Simulation summary

Within r2SCAN+rVV10, rearranged bare monoclinic HfO2(001) after adsorption of 17.1 HF/nm² (1.05 nm² surface cell) (remark: a rebuilt layer, which a real surface needn't reach; from a provisional projection) is found to have a mean H-O ICOHP (added H bonded to 1 O) of -9.21 eV and a mean H-O bond order ICOBI (added H bonded to 1 O) of 0.74.
Within ωB97M-V/SMD//B3LYP-D4, the aqueous cleavage of the Si-O bond of SiH(OSiH3)2-OSiH3 (a cluster model of hydrogen silsesquioxane) by water (helped by H3PO4) (3 additional explicit water molecules, 1 M etchant, associative mechanism) (remark: this method missed its lab check; the change with temperature is unreliable) is found to have a Gibbs energy barrier at 80 °C (largest rise from the reactants or any minimum reached first) of 93.2 kJ/mol, a log10 of the Eyring rate per bond in s⁻¹ (80 °C, 1 mol/L of etchant) of -0.9, a Gibbs energy barrier at 160 °C (largest rise from the reactants or any minimum reached first) of 110.7 kJ/mol and a log10 of the Eyring rate per bond in s⁻¹ (160 °C, 1 mol/L of etchant) of -0.4.
Within PBEsol + Landauer transport, the 56-degree asymmetric boundary joining the (1 0 2) and (-4 3 -2) faces of two MnP-type NiSi grains (remark: the same calculation in r2SCAN missed its lab check on pure metals' clean boundaries; a lower structure may exist; may not be converged) is found to have a specific resistance of 2.46 fΩ m², a mean electron reflection probability (incident from the (1 0 2) grain) of 58.3 %, a mean electron reflection probability (incident from the (-4 3 -2) grain) of 61.1 % and a Landauer conductance per area of 0.2423 ×10¹⁵ S/m².
Within B2GP-PLYP-D3(BJ)//ωB97X-D3(BJ), electron-impact ion-pair formation from gas-phase SiH2FCl giving SiH2Cl⁺ and F⁻ (remark: not checked against measurements) is found to have a thermochemical threshold energy at 0 K of 11.01 eV.
RhF adsorbed at the Si-terminated (011) face of MnP-structured RhSi, with axes b < a < c was studied in r2SCAN+rVV10//rev-vdW-DF2 (remark: the same calculation in rev-vdW-DF2 missed its lab check; a bond is so stretched that an adsorbate may be little more than its pieces), where its formation energy (against Rh(s), HF(g) and H2(g)) equals -0.19 eV.
electron-impact ion-pair formation from gas-phase PH2F giving PHF⁺ and H⁻ was studied in B2GP-PLYP-D3(BJ)//ωB97X-D3(BJ) (remark: not checked against measurements), where its thermochemical threshold energy at 0 K equals 12.07 eV.
gaseous cyclo[C(CH2CH3)(SiCl3)CHCHCHCH] was studied in PBE0-D3(BJ), where its longest Si-Cl distance equals 2.05 Å.
the reaction AlH3(C2H4)(g) + e⁻ → AlH2(C2H4)⁻(g) + H(g) was studied in CCSD(T)//ωB97X-D3(BJ) (remark: not checked against measurements), where its thermochemical threshold energy at 0 K equals 1.38 eV.
a free-standing (010) film of 6 cation layers cut from polar orthorhombic (Pca21) Hf0.5Zr0.5O2 (polar axis c, Hf and Zr in alternate planes, with 1 HCl taken up on each face per 27 Å² cell) was studied in one-shot HSE06 on r2SCAN+rVV10 orbitals and geometries (remark: not checked against measurements), where its surface energy (mean of both faces, relative to the crystal and free HCl at 0 K) equals 0.70 J/m2, its energy relative to the bulk monoclinic (P21/c) phase and free HCl at 0 K equals 258.4 meV per cation, its energy of the crystal that it was cut from relative to the bulk monoclinic (P21/c) phase equals 66.1 meV per cation and its energy change from the bare film (per HCl taken up, negative if favorable) equals -1.885 eV.
The reaction MoOF4 → MoOF3* + F* on amorphous WO3 with 4.1 OH per nm² (a model of tungsten's native oxide) (1.46 nm² cell, gas at 10 Pa) was studied in transition-state theory on r2SCAN+rVV10 (remark: this method missed its lab check on sticking probabilities; one patch of a glass that a learned potential made; other bonds change too; with estimated vibrations), where its log10 of the prefactor of the reaction from the adsorbed state in s⁻¹ (250 °C) equals 13.1 and its log10 of the rate constant of the reaction from the adsorbed state in s⁻¹ (250 °C) equals 8.7.
Within r2SCAN, a Ga atom (bonded to 4 O at 1.79 to 1.88 Å) (the lower in coupling of 2 such) in a-InGaZnO (In:Ga:Zn = 2:3:1) (defect-free, melt-quenched sample 2) (remark: such values missed their lab check; a learned potential made the glass) is found to have a quadrupole coupling C_Q of ⁷¹Ga of -23.1 MHz and a field-gradient asymmetry η of 0.30.
Within r2SCAN on r2SCAN+rVV10 geometries, a surface Ni atom (bonded to 6 Al and 4 Ni, and to Zr of the adsorbate; 0.2 Å below the adsorbate-free surface's top heavy atom) beside intact adsorbed ZrCl4 on bare NiAl (110) substrate (surface concentration Γ = 1.08 nm⁻²) is found to have a Bader charge of Ni (ground state) of -2.15 e and a Bader charge of Ni (with the core hole, counting its charge) of -1.48 e.